Calculated properties

Formula & Method & Remark & Thermochemical threshold E_th(0 K) [eV] \\
\hline
the gas-phase ion-pair formation e⁻ + Y(SH)3 → Y(SH)2⁺ + SH⁻ + e⁻ & r²SCAN-D4//ωB97X-D3(BJ) & not checked against measurements & 7.97 \\